Simulation summary

compound  symmetry  system  theory  remark  result
Cl2 adsorbed on fluorinated monoclinic HfO2(-111), with 18.3 F per nm²  -  coverage 0.76 per nm², intact  r²SCAN+rVV10  not checked against measurements; the surface is metastable, as it has a lower form  adsorption energy (negative if bound) -0.38 eV
dangling bond on a Si atom with two Si-Ge bonds and one Si-Si bond near the interface of a HfO2/SiO2 gate stack on Si0.75Ge0.25(001) pseudomorphically strained to Si  -  0.6 Å into the Si0.75Ge0.25 from interface 4, the lower (001) face of Si0.75Ge0.25 against SiO2, total charge 0, reaction: Si• + NH3 → Si-NH2 + H  r2SCAN  one path at one site in one model; the bonds that change differ from those named; the released atom ends up bonded, not free; not checked against measurements  energy of the initial state relative to the neutral dangling bond alone and NH3 in the gas -0.06 eV; energy of the transition state relative to the neutral dangling bond alone and NH3 in the gas 1.19 eV; energy of the final state relative to the neutral dangling bond alone and NH3 in the gas 0.75 eV
amorphous InGaZnO4 generated with a cooling rate of 3 K/ps  -  O atom (bonded to 1 In, 2 Ga and 1 Zn; 2.79 Å from the defect) at interstitial H (charge +1; as a hydroxyl; nearest metals Ga at 2.5 Å, Zn at 2.7 Å, Zn at 2.7 Å, In at 2.8 Å and Zn at 2.8 Å)  LAK on r²SCAN geometries  such values missed their lab check; a learned potential made the glass  quadrupole coupling C_Q of ¹⁷O -1.81 MHz
α-quartz SiO2  -  C_Si-H_i complex, ground-state configuration in each charge state  DD-r²SCAN  not checked against measurements  relaxation volume (charge -1, Fermi level at the valence band top) -2.0 Å³; relaxation volume (charge -1, Fermi level at the conduction band bottom) -22.7 Å³; slope of the formation energy with tensile biaxial strain in the (001) plane (charge -1, Fermi level at the valence band top) 23 meV/%; slope of the formation energy with tensile strain under uniaxial stress along [100] (charge -1, Fermi level at the valence band top, minimum over orientations) -21 meV/%; slope of the formation energy with tensile strain under uniaxial stress along [100] (charge -1, Fermi level at the valence band top, maximum over orientations) 41 meV/%
Co/1H-WSe2 free-standing monolayer with two adjacent top-face Se monovacancies (one Co atom)  -  -  rev-vdW-DF2 on r²SCAN+rVV10 geometries  the same calculation in r2SCAN+rVV10 missed its lab check  binding energy (at its deepest site, against the free atom, positive if bound) 4.29 eV; energy relative to the free atom (at the transition state for passing through) -1.02 eV; energy relative to an adatom on the pristine sheet (at its deepest site) -2.22 eV; energy relative to an adatom on the pristine sheet (at the transition state for passing through) 1.05 eV
Ru(C2H5)F4* → Ru(C2H4)F4* + H* on the Al-terminated RuAl(100) surface  -  -  rev-vdW-DF2  -  C-H distance in the transition state (breaking bond) 1.55 Å; magnitude of the transition state's imaginary frequency (rigid slab) 1367 cm-1; net Bader charge on the adsorbate in the transition state -3.48 e; zero-point correction to the forward barrier -0.19 eV
R3c LiTaO3 with a 180° domain wall on (10-10)  -  X-wall, c-plane equibiaxial strain of +3%  r²SCAN+rVV10  not checked against measurements  calculated band gap (of a single domain, on the supercell's k-mesh) 4.3 eV; calculated band gap (with the walls, on the supercell's k-mesh) 3.8 eV; valence band edge relative to a single domain's 0.07 eV; conduction band edge relative to a single domain's -0.35 eV
alpha-TiBr3  -  -  r²SCAN+rVV10//rev-vdW-DF2  has imaginary modes; open d shells are described poorly without a U; on a k-mesh that can miss the band edges  calculated band gap 0.4 eV
amorphous In-Ga-Zn oxide (In:Ga:Zn = 3:1:1)  -  O atom (of a hydroxyl; neighbours In at 2.25 Å (which has 6 O), In at 2.37 Å (6 O); H at 0.968 Å; 0.97 Å from the defect) at interstitial H (charge -1; as a hydroxyl; nearest metals In at 2.7 Å, In at 2.7 Å, In at 3.0 Å, In at 3.3 Å and In at 3.5 Å)  LAK ΔSCF on r²SCAN geometries  a learned potential made the glass; it may ionize in a larger cell; metals trap two of the electrons, and in HSE06 such forms are almost never as stable as charge +1; without the cell's charged background, about 0.2 eV higher per unit of positive charge  core-level O 1s binding-energy shift (relative to its element's mean in the defect-free film) 1.00 eV
single gas-phase pair of neutral H and Mg atoms  -  lowest electronic state found, relative to the separated-atom limit  scalar-relativistic CCSD(T)  not checked against measurements  interaction energy (0.6 Å apart) 29.18 eV; interaction energy (0.7 Å apart) 19.76 eV; interaction energy (0.8 Å apart) 13.10 eV; interaction energy (0.9 Å apart) 8.325 eV; interaction energy (1 Å apart) 4.957 eV; interaction energy (1.1 Å apart) 2.624 eV
Al2O3  R-3c  corundum prototype, [2-1-13] tensile test, uniaxial stress state  r2SCAN  -  Young's modulus (at small strain) 432 GPa
bare NiSi(010), in the setting Pnma, whose b is the shortest axis  -  Cl atom (in AlCl2; bonded to Al, and to Ni of the surface) of reacted AlMeCl2 (split into AlCl2 (on Ni and Si) and CH3 (on Si)), coverage 0.89 per nm²  r²SCAN ΔSCF on r²SCAN+rVV10 geometries  not checked against measurements; the thin slab distorts; the surface is metastable, as it has a lower form; other products may be lower  core-level Cl 2p3/2 binding-energy shift (relative to Cl bonded to Al in gaseous AlMeCl2, after adding the adsorbate-free surface's work function) -2.65 eV; initial-state part of the Cl 2p3/2 shift (relative to Cl bonded to Al in gaseous AlMeCl2, after adding the adsorbate-free surface's work function) 0.08 eV; final-state (screening) part of the Cl 2p3/2 shift (relative to Cl bonded to Al in gaseous AlMeCl2, after adding the adsorbate-free surface's work function) -2.73 eV
dissociative attachment process e + AlCl(OSiH3) → Cl⁻ + Al(OSiH3) in the gas phase  -  -  r²SCAN-D4//ωB97X-D3(BJ)  not checked against measurements  thermochemical threshold energy at 0 K -0.29 eV
2×1-reconstructed silicon (100) surface with each dimer capped by one OH and one H, every OH at the same end along the row  -  reaction O-H* + SiH2Cl2 → O-SiH2Cl* + HCl (first ligand exchange), simulation cell of area 1.18 nm²  r²SCAN+rVV10  so low a frequency is only rough  lower bound on the transition state's imaginary frequency 42 cm-1
the gas-phase dissociation W(O)Me → WMe + O  -  -  ωB97M-V//ωB97X-D3(BJ)  not checked against measurements  bond dissociation energy at 0 K 7.27 eV
third intermediate in the aqueous cleavage of the Si-N bond of Si(NH2)2F-NHSiH3 (a cluster model of silicon nitride) by water (helped by H3PO4)  -  3 further explicit waters, etchant at 1 mol/L, associative path; at this point: adduct  B3LYP-D4/C-PCM  -  Si-N distance (bond to the leaving group) 1.796 Å
bare Ru(0001) surface  -  reaction Ru(EtCp)(NC4H4) → Ru(EtCp)* + NC4H4* (Ru(EtCp)(NC4H4) = (ethylcyclopentadienyl)(pyrrolyl)ruthenium) at a full inhibitor layer of bis(dimethylamino)dimethylsilane (bound by SiMe2(NMe2)2 → SiC6H17N2* + ½ H2; 1.9 per nm²), less one molecule per cell,, A = 1.57 nm², P = 10 Pa  transition-state theory on r²SCAN+rVV10  not checked against measurements; an unconfirmed saddle; with estimated vibrations  Arrhenius activation energy of the reaction from the adsorbed state (250 °C) 1.38 eV; log10 of the prefactor of the reaction from the adsorbed state in s⁻¹ (250 °C) 13.1; log10 of the rate constant of the reaction from the adsorbed state in s⁻¹ (250 °C) -0.2; log10 of the reverse rate constant in s⁻¹ (250 °C) -10.2; log10 of the reaction probability per collision (250 °C) -3.0
substitutional Ir on the Ti site in amorphous Ru50Ti50  -  avg. over sites  r2SCAN  not checked against measurements; a learned potential made the glass; only 1 site gave a value  substitution energy (against bulk Ir and bulk Ti) 0.28 eV
wurtzite-type Al0.67Sc0.33N with lanthanum substituted on 16.7% of the cation sites  -  (0001) film, +1% biaxial strain, one Al24Sc16La8N48 SQS  r²SCAN+rVV10  not checked against measurements  lattice constant a 3.451 Å; lattice constant c 5.099 Å
one He atom on defective freestanding ML h-BN (single V_N)  -  the relaxed defect's two sides differ, and one is called the upper  RPBE-D3(0) on r²SCAN+rVV10 geometries  r2SCAN+rVV10 missed its lab check on the few such cases measured  adsorption energy (in its physisorption well on the upper side, negative if bound) -0.026 eV
gas-phase reaction InMe2(NHEt) → InMe2(NH2) + C2H4  -  -  ωB97M(2)//PBE0-D3(BJ)  not checked against measurements  activation enthalpy at 298 K (one step) 269.2 kJ/mol
Si–N bond cleavage by aqueous H2PO4⁻ in the silicon nitride cluster model Si(NH2)3-NH2  -  plus 3 explicit H2O, etchant conc. 1 M, proceeding associatively on a path other than the lowest found  ωB97M-V/C-PCM//B3LYP-D4  this method missed its lab check; ωB97M-V's Si-N barriers are far below those from measured etch rates  Gibbs energy barrier at 25 °C (largest rise from the reactants or any minimum reached first) 47.0 kJ/mol
GaN  P63mc  tin on the gallium sublattice at a threading mixed dislocation with b = 1/3⟨11-23⟩, b = 1/3⟨11-23⟩, line direction [0001], slip plane (1-100), lowest-energy core found, one defect every 10.4 Å along the line  HSE06 on r²SCAN geometries  the same calculation in r2SCAN missed its lab check in Si; may not be converged with the cell's size  binding energy to the dislocation (positive if they attract, charge +1) 0.90 eV
surface reaction MoO2(C2H5)F* + H* ⟶ MoO2F* + C2H6* on the Mo(110) slab  -  -  RPBE//rev-vdW-DF2  this method puts whole depositions too far uphill  reaction energy (each species adsorbed separately) -0.16 eV